Calculated properties

r2SCAN meta-GGA predicts that an In atom (neighbours O at 2.06, 2.07, 2.17, 2.21 and 2.49 Å; nearest metal Zn at 3.09 Å; 2.6 Å from the defect) at an O vacancy (charge +1; the missing O was bonded to 2 In, 1 Ga and 1 Zn; nearest metals Ga at 1.5 Å, Zn at 2.0 Å, In at 2.1 Å, In at 2.6 Å and Zn at 3.3 Å) in amorphous InGaZnO4 (cooled at 3 K/ps) (remark: a learned potential made the glass; this form is never the stable one in HSE06) has a local s spin magnetization inside the PAW sphere of 0.002 electrons, a p component of the local spin magnetization in the PAW sphere of 0.000 electrons and a spin-up minus spin-down d occupation in the atom's PAW sphere of 0.001 electrons.